wurtzite aluminum nitride, palladium-for-aluminum substitution, charge +1, spin 1, about C3v symmetry, nucleus: Al with 4 N at 1.87 to 1.91 Å, 3.02 Å from the atom with the most spin, mean of 3 alike | HSE06 | quadrupole coupling eQVzz/h of ²⁷Al: 4.78 MHz | field-gradient asymmetry η: 0.72 | net spin on the atom (in its Voronoi cell): 0.001 electrons | net s spin on the atom (in its PAW sphere): -0.001 electrons | net p spin on the atom (in its PAW sphere): -0.002 electrons | net d spin on the atom (in its PAW sphere): 0.002 electrons